Calculated properties

Formula; Symmetry; Case; Theory; Remark; Interaction energy of the pair (negative for attraction) [eV]
H4Mn2P2SO9; P1; far pair; r²SCAN; "not the ground state; doubtful: it includes the strain energy of another functional's geometry"; 0.303